First-principles data

interstitial F at the (011) twin boundary in C54 TiSi2, boundary solute density of one atom per 1.13 nm², a, b and c assigned from shortest to longest axis by r²SCAN (remark: not checked against measurements) => energy of the solute at its most stable segregation site minus that at an interstitial site in bulk TiSi2 -1.11 eV